| Crystal | Case | Theory | Remark | Mean formation energy per adsorbate (11.7 per nm², against CH4(g), H2O(g) and H2(g)) [eV] |
|---|---|---|---|---|
| overlayer of CH3O on Si-terminated C54-phase TiSi2(111) | A = 1.36 nm² | RPBE//rev-vdW-DF2 | not checked against measurements; the surface itself rearranges; may be far too high, as forms that rebuild the surface were set aside | 1.32 |